First-principles data

crystal & theory & lowest q = 0 optical phonon frequency ν$_{opt}$ (minus sign if imaginary) [1/cm] & ⟨ε$_∞$⟩ & n$_∞$ (orientational average) \\
\hline
B8 MgTe & DFT-PBEsol & 94.05 & 9.048 & 3.008 \\